r²SCAN gives tetragonal BaAu4Al8Ge (P4mm) an interband ε2 (0.5 eV) of 76, an interband ε2 (0.75 eV) of 58, an interband ε2 (1 eV) of 35, an interband ε2 (1.25 eV) of 20, an interband ε2 (1.5 eV) of 14 and an interband ε2 (2 eV) of 9.4.
r²SCAN predicts that rhombohedral Ca4Mg3 (R-3) has an interband ε2 (0.5 eV) of 59, an interband ε2 (0.75 eV) of 36, an interband ε2 (1 eV) of 19, an interband ε2 (1.25 eV) of 12, an interband ε2 (1.5 eV) of 8.6 and an interband ε2 (2 eV) of 5.4.
r²SCAN predicts that Zr3NiAu2Al3 (P-62m) has an interband ε2 (3 eV) of 13 and an interband ε2 (5 eV) of 8.2.
r²SCAN predicts that tetragonal VFe6Al (P4/mmm) has an interband ε2 (0.5 eV) of 46, an interband ε2 (0.75 eV) of 52, an interband ε2 (1 eV) of 53, an interband ε2 (1.25 eV) of 36, an interband ε2 (1.5 eV) of 26 and an interband ε2 (2 eV) of 21.
r²SCAN predicts that Nb5Ga2Ge (I4/mcm) has an interband ε2 (3 eV) of 18 and an interband ε2 (5 eV) of 10.
r²SCAN predicts that ZrCuSi (P4/nmm) has an interband ε2 (3 eV) of 13 and an interband ε2 (5 eV) of 11.
r²SCAN gives CsCl-type HoHg an interband ε2 (0.5 eV) of 21, an interband ε2 (0.75 eV) of 14, an interband ε2 (1 eV) of 13, an interband ε2 (1.25 eV) of 17, an interband ε2 (1.5 eV) of 20 and an interband ε2 (2 eV) of 16.
r²SCAN predicts that orthorhombic Ta14NbMo (Cmmm) has an interband ε2 (3 eV) of 16 and an interband ε2 (5 eV) of 15.
r²SCAN gives hexagonal LaRhTl (P-62m) an interband ε2 (0.5 eV) of 90, an interband ε2 (0.75 eV) of 51, an interband ε2 (1 eV) of 26, an interband ε2 (1.25 eV) of 25, an interband ε2 (1.5 eV) of 18 and an interband ε2 (2 eV) of 20.
r²SCAN gives Lu2Ru3Si5 (P4/mnc) an interband ε2 (0.5 eV) of 31, an interband ε2 (0.75 eV) of 26, an interband ε2 (1 eV) of 17, an interband ε2 (1.25 eV) of 18, an interband ε2 (1.5 eV) of 15 and an interband ε2 (2 eV) of 18.
r2SCAN+rVV10 predicts that Ba3Cu2Zn2As4 (P-3m1) has an interband ε2 (3 eV) of 9.4 and an interband ε2 (5 eV) of 9.2.
r2SCAN+rVV10 predicts that PtAgBi6 (R-3) has an interband ε2 (0.5 eV) of 157, an interband ε2 (0.75 eV) of 112, an interband ε2 (1 eV) of 72, an interband ε2 (1.25 eV) of 48, an interband ε2 (1.5 eV) of 35 and an interband ε2 (2 eV) of 21.
r²SCAN gives cubic AuIr5S8 (F-43m) an interband ε2 (3 eV) of 13 and an interband ε2 (5 eV) of 8.6.
r²SCAN gives YAg2Ga2 (I4/mmm) an interband ε2 (0.5 eV) of 44, an interband ε2 (0.75 eV) of 30, an interband ε2 (1 eV) of 30, an interband ε2 (1.25 eV) of 14, an interband ε2 (1.5 eV) of 12 and an interband ε2 (2 eV) of 8.4.
r²SCAN predicts that orthorhombic Ca3Zn8Sn3 (Immm) has an interband ε2 (0.5 eV) of 84, an interband ε2 (0.75 eV) of 72, an interband ε2 (1 eV) of 51, an interband ε2 (1.25 eV) of 34, an interband ε2 (1.5 eV) of 30 and an interband ε2 (2 eV) of 21.
r²SCAN gives fcc aluminum an interband ε2 (0.5 eV) of 21, an interband ε2 (0.75 eV) of 52, an interband ε2 (1 eV) of 56, an interband ε2 (1.25 eV) of 22, an interband ε2 (1.5 eV) of 17 and an interband ε2 (2 eV) of 39.
r²SCAN predicts that hexagonal CaAg2 (P6/mmm) has an interband ε2 (3 eV) of 3.0 and an interband ε2 (5 eV) of 4.1.
r²SCAN gives monoclinic Ag2Au4Zn5 (P2/m) an interband ε2 (3 eV) of 6.7 and an interband ε2 (5 eV) of 4.6.
r²SCAN predicts that SrPd2SnSb (P4/nmm) has an interband ε2 (3 eV) of 4.5 and an interband ε2 (5 eV) of 6.5.
r²SCAN gives monoclinic Ba2PtAuZn (P21/m) an interband ε2 (0.5 eV) of 46, an interband ε2 (0.75 eV) of 35, an interband ε2 (1 eV) of 29, an interband ε2 (1.25 eV) of 19, an interband ε2 (1.5 eV) of 18 and an interband ε2 (2 eV) of 11.
r²SCAN gives rhombohedral Mg4Pd3As (R-3m) an interband ε2 (3 eV) of 8.1 and an interband ε2 (5 eV) of 5.0.
r²SCAN gives tetragonal Ti4FeRh5 (P4/mmm) an interband ε2 (0.5 eV) of 54, an interband ε2 (0.75 eV) of 40, an interband ε2 (1 eV) of 30, an interband ε2 (1.25 eV) of 23, an interband ε2 (1.5 eV) of 21 and an interband ε2 (2 eV) of 19.
r²SCAN gives orthorhombic Dy3Pt2Ga9 (Immm) an interband ε2 (0.5 eV) of 33, an interband ε2 (0.75 eV) of 29, an interband ε2 (1 eV) of 33, an interband ε2 (1.25 eV) of 31, an interband ε2 (1.5 eV) of 29 and an interband ε2 (2 eV) of 24.
r²SCAN predicts that tetragonal Sc2RuZnC (P4/mmm) has an interband ε2 (0.5 eV) of 9.1, an interband ε2 (0.75 eV) of 18, an interband ε2 (1 eV) of 37, an interband ε2 (1.25 eV) of 28, an interband ε2 (1.5 eV) of 27 and an interband ε2 (2 eV) of 20.